Calculations on [Ba(C2O4)(OH)(H2O)6]⁻(aq) (distorted dodecahedral, singlet, ligand bound by 1 carboxyl O; ligand, in any protonation state: oxalate) with B3LYP-D4/C-PCM with no outer waters yield a d(Ba–O_carboxyl) of 2.761 Å, a Ba–OH bond length of 2.647 Å, a r_min(Ba–O_water) of 2.786 Å and a length of the longest barium–water bond of 2.986 Å.